Calculated properties

## SnCa3Se4 [P4/mmm], start: r²SCAN
G₀W₀@r2SCAN results
least direct gap by G0W0 from r2SCAN: 0.93 eV
excess of the least direct gap over the band gap by G0W0 from r2SCAN: 0.02 eV

## In3Au3Pd2 [P4/mmm]
r2SCAN+rVV10 results
shear modulus: 20 GPa
Young's modulus: 58 GPa

## Hf3ScN2 [P-3m1], Si interstitial defect (Si_i)
r2SCAN results
binding energy of one added Si atom: -0.48 eV
volume that one added Si atom takes up: 17.7 Å³
change of the cell's net moment with one Si atom added: 0.65 μB

## AlScO3 perovskite [Pnma]
TASK results
calculated excess of the least direct gap over the band gap in TASK: 0.17 eV

## Bi5Ru2O12 [C2/m], face: (0 0 1)
r2SCAN, with faces that a learned potential relaxed and DFT didn't results
formation energy of a 5 nm particle, from slabs that a learned potential relaxed and DFT didn't: -1.160 eV per atom

## GaAuMg [P-62m], (20-21)-oriented surface
r2SCAN+rVV10 results
surface energy: 1.16 J/m2

## Zn8Se7S [F-43m]
HSE06 results
calculated band gap with spin-orbit coupling: 2.40 eV

## Zr8Sc2O19 [P-4m2], neutral missing O atom (v_O)
r2SCAN results
remark: unsure
change of the net moment by a vacancy: 0.00 μB

## Mg3SnV16O36 [I4]
r2SCAN+U results
magnetic moment: 0.00 μB/atom

## Zn2CdS3 [Cc]
HSE06 results
formation energy: -0.90 eV/atom

## ZnSiSb2 [I-42d]
r2SCAN+rVV10 results
formation energy: 0.00 eV/atom

## rhombohedral Al4C3
HSE06's gap, shifted by Allen-Heine-Cardona theory (r2SCAN) and a learned potential's expansion (of a structure that only it relaxed) results
band gap at 300 K, with r2SCAN's phonons: 1.85 eV

## CaBaTe2 [R-3m]
r2SCAN+rVV10 results
volume: 37.3 Å³/atom

## Sc2SbTe [P63/mmc], (10-11) surface
r2SCAN results
surface energy: 0.81 J/m2

## hR24-WB3
r2SCAN results
surface energy of the lowest termination of the easiest face at the B-rich limit: 2.89 J/m²

## CoBe3 [P4/mmm]
r2SCAN results
bulk modulus: 157 GPa